We ran r²SCAN with HSE06 band edges on a LaZn/InAlP2(001) stack (remark: this method failed its lab check) and found that its Schottky barrier Φ_n is 0.61 eV and its Schottky barrier Φ_p is 1.63 eV.
When ZrB2 on CdTe(110) is calculated with r2SCAN, the interface energy per unit area is 1.77 J m-2.
We ran r²SCAN+rVV10 on YF3(001) (β-YF3 type) covered by Sc(0001) and found that its metal–substrate distance is 1.67 angstrom.
When a ZnSnAs2(100)/GaSb(100) stack, fit 2 is calculated with r²SCAN+rVV10 with dielectric-dependent hybrid r²SCAN band edges (remark: not checked against measurements), the VBM of ZnSnAs2 relative to GaSb is -0.33 eV and the CBM of ZnSnAs2 relative to GaSb is -0.28 eV.